Within r2SCAN, the (11-20) facet of hexagonal AlC2Cr4Ge (P-6m2) (slab thickness = 5.7 Å) (remark: doubtful: the reference from which the result counts may be unsound) is found to have a surface energy γ of 1.82 J m⁻².